First-principles data

Formula; Case; Theory; Remark; σ_peak (O K-edge absorption, 1st of 2 peaks) [Mb]; Peak absorption cross section at the oxygen K edge (2nd peak out of 2) [Mb]
InGaZnO4 (amorphous, low density, 4.75 g/cm³); O atom (neighbours Ga at 1.84 Å (which has 4 O), Ga at 1.84 Å (4 O), In at 2.18 Å (5 O)), defect-free, melt-quenched sample 2, broadened by 1 eV, energy scale aligned to the experimental peak of ZnO; r²SCAN with half a core hole; "not checked against measurements; a learned potential made the glass"; 1.06; 0.84